DFT results

[HSE] zinc-blende GaAs (space group F-43m), Si on Ga's site next to a vacancy of As, charge +1, spin 1/2, about Cs symmetry, nucleus: As with 1 Si at 2.39 Å and 3 Ga at 2.49 Å, 2.39 Å from the atom with the most spin (remark: this charge is never the stable one; the isotropic part lacks core polarization; in a test radical the isotropic part was over 25% off the all-electron value): Fermi contact hyperfine constant of ⁷⁵As = 33.9 MHz, axial hyperfine interaction parameter b for ⁷⁵As (where A∥ = a + 2b) = 17.4 MHz